Calculated properties

Calculations on monoclinic ZrO₂ (P21/c) missing 3.12% of its O atoms, with the resulting vacancies uncompensated (Zr₃₂O₆₂ supercell, zero stress) with HSE06 on r2SCAN+rVV10 geometries (remark: not checked against measurements) yield an energy referenced to the polar Pca21 structure of -53.9 meV per formula unit. Calculations on tetragonal (P42/nmc) ZrO2 with Ge on 6.25% of the cation sites (stress-free, one quasi-random Zr30Ge2O64 cell) with r2SCAN+rVV10 (remark: this method missed its lab check) yield an energy referenced to the polar Pca21 structure of -19.9 meV per formula unit. With DFT (r2SCAN), we obtain for monoclinic (P21/c) HfO2 with Al on 3.12% of the cation sites, Sc on 3.12% of the cation sites and compensating vacancies on 1.56% of the O sites (stress-free, one quasi-random Hf30AlScO63 cell) (remark: not checked against measurements) an energy referenced to the polar Pca21 structure of -60.8 meV per formula unit. With DFT (LDA), we obtain for antipolar o-HfO₂ (Pbca) with 6.25% Dy cation substitution compensated by 1.56% vacancies on the O sublattice (relaxed lattice parameters and positions (zero stress), one Hf₃₀Dy₂O₆₃ SQS, no configurational averaging) (remark: not checked against measurements) an energy referenced to the polar Pca21 structure of -10.8 meV per formula unit. With r2SCAN+rVV10, we obtain for tetragonal (P42/nmc) ZrO₂ co-doped with Al on 3.12% and Y on 3.12% of the cation sites, with compensating vacancies on 1.56% of the O sites (relaxed lattice parameters and positions (zero stress), one Zr₃₀AlYO₆₃ SQS, no configurational averaging) (remark: this method missed its lab check) an energy referenced to the polar Pca21 structure of -8.0 meV per formula unit. With DFT-PBEsol, we obtain for monoclinic (P21/c) HfO2 with uncompensated vacancies on 6.25% of the O sites (stress-free, Hf32O60 cell) (remark: not checked against measurements) an energy referenced to the polar Pca21 structure of -47.5 meV per formula unit. With HSE06 on r2SCAN+rVV10 geometries, we obtain for P21/c Hf₀.₅Zr₀.₅O₂ co-doped with 12.5% La and 6.25% Ge on the cation sublattice, charge-compensated by vacancies on 3.12% of O sites (relaxed lattice parameters and positions (zero stress), one Hf₁₃Zr₁₃La₄Ge₂O₆₂ SQS, no configurational averaging) (remark: not checked against measurements) an energy referenced to the polar Pca21 structure of 3.3 meV per formula unit. With DFT (r2SCAN), we obtain for Hf₀.₅Zr₀.₅O₂ in the orthorhombic Pbcn structure with 3.12% Co on the cation sublattice and 1.56% charge-compensating vacancies on the O sublattice (relaxed lattice parameters and positions (zero stress), one Zr₁₆Hf₁₅CoO₆₃ SQS, no configurational averaging) (remark: not checked against measurements) an energy referenced to the polar Pca21 structure of 79.2 meV per formula unit. Calculations on HfO₂ in the orthorhombic Pbcn structure with 6.25% Y on the cation sublattice and 1.56% charge-compensating vacancies on the O sublattice (relaxed lattice parameters and positions (zero stress), one Hf₃₀Y₂O₆₃ SQS, no configurational averaging) with r2SCAN+rVV10 (remark: not checked against measurements) yield an energy referenced to the polar Pca21 structure of 89.4 meV per formula unit. With r2SCAN+rVV10, we obtain for tetragonal P42/nmc Hf₀.₅Zr₀.₅O₂ with Sb substituting 6.25% of the cation sites and charge-compensating vacancies on 1.56% of the O sites (relaxed lattice parameters and positions (zero stress), one Hf₁₅Zr₁₅Sb₂O₆₃ SQS, no configurational averaging) (remark: this method missed its lab check; the tetragonal cell is distorted, and is tetragonal only on average) an energy referenced to the polar Pca21 structure of 19.1 meV per formula unit. Calculations on C-doped tetragonal HfO₂ (P42/nmc) with 3.12% of the cation sites substituted (relaxed lattice parameters and positions (zero stress), one Hf₃₁CO₆₄ SQS, no configurational averaging) with DFT (LDA) (remark: the same calculation in r2SCAN+rVV10 missed its lab check; the tetragonal cell is distorted, and is tetragonal only on average) yield an energy referenced to the polar Pca21 structure of 47.6 meV per formula unit. With DFT (r2SCAN), we obtain for tetragonal (P42/nmc) HfO2 with Ga on 12.5% of the cation sites and Nb on 12.5% of the cation sites (stress-free, one quasi-random Hf24Ga4Nb4O64 cell) (remark: the same calculation in r2SCAN+rVV10 missed its lab check; the tetragonal cell is distorted, and is tetragonal only on average) an energy referenced to the polar Pca21 structure of -6.5 meV per formula unit.